Computed values

Formula & Case & Functional & Remark & ΔE_rem (minimum over sites found, any ligands supplied by the surface) [eV] \\
\hline
initially bare Ge(100), with buckled dimers (p(2×2)), after adsorbing 4.7 HBr per nm² & removal of one surface atom as GeBr4(g), 1.28 nm² cell & r2SCAN+rVV10 & not checked against measurements; a rebuilt layer, which a real surface needn't reach; an upper bound & 4.07 \\
OH-terminated 4H-SiC(0001) (one OH per surface Si) with 12.2 OH/nm² replaced by F & removal of one surface atom as CF4(g), 0.98 nm² cell & HSE06//r2SCAN+rVV10 & not checked against measurements; a rebuilt layer, which a real surface needn't reach; an upper bound; on the hexagonally stacked one of this polytype's two terraces; the starting surface has a lower form & 14.41 \\
Br-substituted, OH-terminated amorphous InGaZnO₄ (rearranged, 6.9 OH nm⁻² replaced) & removal of one surface atom as GaBr3(g), 1.16 nm² cell & HSE06//r2SCAN+rVV10 & not checked against measurements; a rebuilt layer, which a real surface needn't reach; an upper bound; one patch of a glass that a learned potential made & 2.25 \\
initially bare Al(110), after adsorbing 6.7 O per nm² & removal of one surface atom as Al(g), 0.90 nm² cell & r2SCAN+rVV10 & not checked against measurements; a rebuilt layer, which a real surface needn't reach; an upper bound & 4.61 \\